BaSiP₂O₈ (C2/m, No. 12) was studied in r2SCAN, where its κph,a (600 K, r2SCAN BTE) equals 2.87 W m⁻¹ K⁻¹, its component of the lattice thermal conductivity tensor along b at 600 K (DFT-r2SCAN, BTE) equals 4.30 W m⁻¹ K⁻¹, its phonon thermal conductivity along the c axis at 600 K from r2SCAN Boltzmann transport calculations equals 1.66 W m⁻¹ K⁻¹, its thermal-conductivity-weighted median phonon mean free path at 600 K from r2SCAN BTE calculations equals 2.3 nm, its lattice contribution to the thermal conductivity at 600 K (directional average, single isotope per element, r2SCAN + BTE) equals 2.94 W m⁻¹ K⁻¹ and its fractional four-phonon contribution to the inverse lifetime of heat-carrying phonons at 600 K from Boltzmann transport theory at the r2SCAN level equals 18.0 %.